Simulation summary

gas-phase reaction RuO4 + Si(NH2)(OSiH3)3 → RuO3(OSi(OSiH3)3)(NH2), second reactant: a molecular model of an amino group on oxide; surface modeled: silicon oxynitride by PBE0-D3(BJ)//ωB97X-D3(BJ) (remark: not checked against measurements; a species has a lower, rearranged form) => reaction enthalpy at 298 K 36.2 kJ/mol
gas-phase reaction TeH(iPr) → TeH2 + propene by transition-state theory on ωB97M(2)//PBE0-D3(BJ) (remark: not checked against measurements) => log10 of the high-pressure rate constant in s⁻¹ (200 °C) -10.0, log10 of the high-pressure rate constant in s⁻¹ (300 °C) -5.8, log10 of the high-pressure rate constant in s⁻¹ (400 °C) -2.8
isolated neutral Pd–Lu atom pair, lowest-lying state found, measured from the free-atom dissociation limit by scalar-relativistic ωB97M-V (remark: not checked against measurements) => interaction energy (0.35 Å apart) 10822.5 eV, interaction energy (0.4 Å apart) 7388.9 eV, interaction energy (0.45 Å apart) 5135.8 eV, interaction energy (0.5 Å apart) 3598.6 eV, interaction energy (0.6 Å apart) 1904.3 eV, interaction energy (0.7 Å apart) 1078.7 eV
a-InGaZnO4 (low density, 5.53 g/cc), Ga atom (with a share of the trapped electrons; neighbours O at 1.87, 1.91, 2.09 and 2.10 Å; nearest metal Zn at 2.50 Å; 1.81 Å from the defect) at an O vacancy (charge 0; the missing O was bonded to 1 Ga and 3 Zn; nearest metals Zn at 1.7 Å, Ga at 1.8 Å, Zn at 2.2 Å, Zn at 3.3 Å and Zn at 3.5 Å) by LAK on r²SCAN geometries (remark: such values missed their lab check; a learned potential made the glass; the sign means little, as η is near 1) => quadrupole coupling C_Q of ⁷¹Ga 15.0 MHz, field-gradient asymmetry η 0.97
niobium(III) nitride (NbN) (space group P-6m2), vacancy-mediated copper diffusion, occupying the N lattice site, associated with a missing N atom by r²SCAN (remark: not checked against measurements) => solute-vacancy binding energy (positive if they attract) 0.64 eV
extra Rh atom in FSG dielectric (SiOF) (7% F), 0 charge state, average over supercells by HSE06 on r²SCAN geometries (remark: not checked against measurements; the glass is a bond-switching model) => barrier to migrate 10 Å from its lowest site 0.75 eV
reaction Ru(cymene)* + O* → Ru* + cyclo[C(CH(CH3)2)CHCHC(CH3)(O)CHCH]* on Ru(10-11), cymene: p-cymene by r²SCAN+rVV10//rev-vdW-DF2 (remark: this method puts whole depositions too far uphill) => reaction energy (each species adsorbed separately) 0.90 eV
gas-phase reaction LaCp3(NHMe2) → LaCp3 + HNMe2 by ωB97M-V//PBE0-D3(BJ) (remark: not checked against measurements) => bond dissociation enthalpy at 298 K 86.7 kJ/mol, Gibbs energy of reaction at 298 K and 1 bar 38 kJ/mol, Gibbs energy of reaction at 500 K and 1 bar 4 kJ/mol, Gibbs energy of reaction at 700 K and 1 bar -29 kJ/mol